compound & case & functional & remark & result \\
\hline
amorphous Al2O3 film surface with an areal OH density of 7.2/nm² & reaction Mo(CO)6 → Mo(CO)5* + CO at a full inhibitor layer of butylamine (bound by BuNH2 + OH* → C4H10N* + H2O; 3.6 per nm²), less one molecule per cell,, 1.11 nm² surface unit cell & r2SCAN+rVV10 & not checked against measurements; one patch of a glass that a learned potential made; the slab has a lower form & ΔEr for forming the adsorbed products from the non-interacting reactants 0.40 eV \\
H2O on clean Cu(100) & coverage 0.99 × 10¹⁴ cm⁻², molecular state & RPBE & the same calculation in r2SCAN+rVV10 missed its lab check & ΔE_ads (negative means binding) -0.07 eV \\
cubic diamond (C) & point defect Ni_C, spin-polarized, total moment 3 μB at charge state -1 and 2 μB at charge state -2 & DFT (r2SCAN) & the carrier changes its orbital on the way; from an extrapolated curve; such barriers missed their lab check, and real ones can be far lower & height of the crossing point above the initial-state minimum in the configuration coordinate diagram, electron capture at q = -1 0.01 eV \\
a-In–Ga–Zn–O with cation ratio In:Ga:Zn = 3:1:1 & O atom (bonded to 2 In and 1 Ga at 1.81 to 2.18 Å), defect-free quenched configuration #1 & LAK on r2SCAN geometries & such values missed their lab check; a learned potential made the glass & ¹⁷O quadrupolar coupling constant C_Q 3.85 MHz \\
silanol-terminated SiO2 (α-cristobalite, (101) face) with 4.9 single ≡Si–OH sites per nm² & Cl atom (in Cl3H2MoN; bonded to Mo; one of 2 alike) of the adsorbed product of the step O-MoCl4* + NH3 → O-MoCl3(NH2)* + HCl (earlier: MoCl5 binds at O-H and loses Cl as HCl), 0.61 nm⁻² coverage & r2SCAN ΔSCF on r2SCAN+rVV10 geometries & not checked against measurements; the product may have lower forms & Cl 2p3/2 binding energy shift relative to Cl bonded to H in gas-phase HCl -2.28 eV; Cl 2p3/2 XPS shift due to initial-state effects, relative to H-bound Cl in HCl vapor 0.20 eV; final-state contribution to the Cl 2p3/2 core-level shift relative to Cl bonded to H in gas-phase HCl -2.48 eV \\
gas-phase reaction BiMe3 + H2O → BiMe2(OH) + CH4 & - & ωB97M(2)//PBE0-D3(BJ) & not checked against measurements & ΔH_298K for the reaction -38.5 kJ mol⁻¹ \\
beta-Si3N4 (0001) with 6.0 OH and 6.0 NH groups per nm² & reaction O-H* + Ru(tmm)(CO)3 → O-Ru(CO)3(tmm·H)* (Ru(tmm)(CO)3 = tricarbonyl(trimethylenemethane)ruthenium) at a full inhibitor layer of bis(dimethylamino)dimethylsilane (bound by SiMe2(NMe2)2 + H* → SiC4H12N* + C2H7N; 2.0 per nm²), less one molecule per cell,, lateral cell area 1.50 nm², under 10 Pa of gas & transition-state theory on rev-vdW-DF2//r2SCAN+rVV10 & not checked against measurements; the slab has a lower form; with estimated vibrations & Arrhenius activation energy of the reaction from the adsorbed state at 250 °C 1.33 eV; log10 of the forward rate constant from the adsorbed state (s⁻¹) at 250 °C -0.4; log10(k_rev/s⁻¹) at 250 °C 3.6; log10 of forward reaction events per site per second at 250 °C, disregarding the reverse reaction -8.7 \\
the reaction CH3CH2C* → CH3CHC* + H* on Si-terminated PtSi(011) (axes b < a < c) & - & harmonic transition-state theory on RPBE//rev-vdW-DF2 & the surface itself rearranges & log10 of the forward rate coefficient in s⁻¹ at 200 °C 5.1; log10 of the forward rate coefficient in s⁻¹ at 300 °C 6.4; log10 of the forward rate coefficient in s⁻¹ at 400 °C 7.4; log10(k_rev/s⁻¹) at 300 °C, per site at unit coverages 0.7 \\
the reaction SiH3CH3* → CH3* + SiH3* on Si-terminated NiSi2(111) & - & RPBE//rev-vdW-DF2 & not checked against measurements & reaction energy E_rxn, non-interacting separate adsorbates -0.67 eV \\
wurtzite-type AlN with gadolinium substituted on 16.7% of the cation sites & (0001) film, +3% epitaxial strain, one Al40Gd8N48 SQS supercell, single-domain state & DFT (r2SCAN) & not checked against measurements & elastic constant C11 274 GPa; elastic constant C12 102 GPa; elastic constant C13 104 GPa; elastic constant C33 252 GPa; elastic constant C44 105 GPa \\
an O vacancy with 2 N in place of 2 O beside it near the interface of amorphous SiO2 on amorphous InGaZnO4 (model 2) & 3.2 Å into the amorphous InGaZnO4 from interface 1 & HISS & one site in one model; a metastable level in HSE06; the glass itself may hold the carrier; the defect moves or rebonds away from this site; includes a wider rearrangement of the stack; an unsure charge correction; the same calculation in HSE06 missed its lab check & (+4/+3) charge transition level above the VBM of amorphous InGaZnO4 3.19 eV \\
wurtzite Ga0.75Sc0.25N with In on 12.5% of the cation sites & stress-free, one quasi-random Ga30Sc12In6N48 cell, single domain & r2SCAN+rVV10 & this method missed its lab check & piezoelectric charge coefficient (d33) 9.9 pm/V; piezoelectric charge coefficient (d31) -4.1 pm/V; piezoelectric charge coefficient (d15) -3.9 pm/V; d33,f (clamped film, along c) 6.08 pm/V \\
a shorted capacitor of wurtzite Al0.67Sc0.33N (0001) between Si-ended CoSi2(111) electrodes & 8 cation planes thick, ordered alloy with zigzag chains of the rarer cation, fluorite-type CoSi2 strained to fit the film, abrupt single-domain model, polarized from bottom to top, with one N moved from the film's outermost layer into the electrode at the top interface, one per 83 Å², neutral cell & r2SCAN+rVV10 & not checked against measurements; an electrode reconstructed & distance between the vacant site and its nearest Si neighbour in the relaxed structure 2.60 Å; distance between the vacant site and its nearest Sc neighbour in the relaxed structure 2.24 Å; distance between the vacant site and its nearest N neighbour in the relaxed structure 2.98 Å; distance between the vacant site and its nearest Al neighbour in the relaxed structure 1.91 Å; distance from the moved N to the nearest Si (after relaxation) 1.76 Å; distance from the moved N to the nearest Co (after relaxation) 1.92 Å \\
indium zinc oxide (amorphous, 1 In per 1 Zn) & O atom (bonded to 2 In and 2 Zn; 3.99 Å from the defect) at interstitial H (charge -1; as H on metal; nearest metals In at 2.0 Å, In at 2.0 Å, Zn at 2.8 Å, In at 2.9 Å and In at 3.8 Å) & DFT (r2SCAN) & such values missed their lab check; a learned potential made the glass; usually not the lowest form at this charge & ¹⁷O quadrupolar coupling constant C_Q 2.58 MHz; asymmetry parameter η of the electric field gradient tensor 0.37 \\
reaction 3 Ir(CH2CHCH2)3(g) + 10 SiH3Cl(g) → Ir3Si5(s) + 9 CH3CHCH2(g) + 5 SiCl2(g) + 21/2 H2(g) & - & optB88-vdW//rev-vdW-DF2 & this method missed its lab check, putting depositions too far uphill & reaction energy (electronic) -5.42 eV; free energy change of the reaction at 200 °C, 1 bar of each gas -13.48 eV; free energy change of the reaction at 300 °C, 1 bar of each gas -15.14 eV; free energy change of the reaction at 400 °C, 1 bar of each gas -16.78 eV \\
the reaction Ru(EtCp)2* + O* → Ru(cyclo[C(CH2CH3)CCHCHCH])(EtCp)* + OH* on Ru(10-15) & - & optB88-vdW//rev-vdW-DF2 & this method puts whole depositions too far uphill & reaction energy E_rxn, non-interacting separate adsorbates -1.94 eV \\